Computed values

compound  space group  method  result
Co3Fe  Imma  r²SCAN + spin-orbit coupling  Fe orbital moment for magnetization along the b axis 0.051 μB; iron orbital moment m_orb for S ∥ a 0.051 μB
Mn6Ni16P7  Fm-3m  r²SCAN + spin-orbit coupling  local orbital moment on Mn for spin quantisation along the c axis 0.014 μB; manganese orbital moment m_orb for S ∥ a 0.015 μB
FeGaGe  Fddd  r²SCAN + spin-orbit coupling  local orbital moment on Fe for spin quantisation along the c axis 0.049 μB; local orbital moment on Ge for spin quantisation along the c axis -0.003 μB; Fe orbital moment for magnetization along the b axis 0.044 μB; Ge orbital moment for magnetization along the b axis 0.000 μB
FeLaRhSi2  I-4m2  r²SCAN + spin-orbit coupling  local orbital moment on La for spin quantisation along the c axis -0.004 μB; local orbital moment on Fe for spin quantisation along the c axis 0.029 μB; local orbital moment on Rh for spin quantisation along the c axis 0.002 μB; local orbital moment on Si for spin quantisation along the c axis -0.005 μB; La orbital moment for magnetization along the b axis -0.001 μB; Fe orbital moment for magnetization along the b axis 0.066 μB
CrMnPt6  P4/mmm  r²SCAN + spin-orbit coupling  local orbital moment on Cr for spin quantisation along the c axis 0.096 μB; local orbital moment on Mn for spin quantisation along the c axis 0.032 μB; orbital magnetic moment of chromium with spins along [110] 0.112 μB; orbital magnetic moment of manganese with spins along [110] 0.032 μB
BiNb3Ti4  P4/mmm  r²SCAN + spin-orbit coupling  local orbital moment on Ti for spin quantisation along the c axis -0.023 μB; titanium orbital moment m_orb for S ∥ a -0.026 μB
CrFePd14  P4/mmm  r²SCAN + spin-orbit coupling  local orbital moment on Cr for spin quantisation along the c axis 0.027 μB; local orbital moment on Fe for spin quantisation along the c axis 0.054 μB; chromium orbital moment m_orb for S ∥ a 0.032 μB; iron orbital moment m_orb for S ∥ a 0.067 μB
Cr4FeNb5  P4/mmm  r²SCAN + spin-orbit coupling  iron orbital moment m_orb for S ∥ a 0.025 μB